Formula	Space group	Case	Functional	Fermi contact hyperfine field at Fe [T]
ThFe2Si2	I4/mmm	element: Fe	r2SCAN, contact part	7.10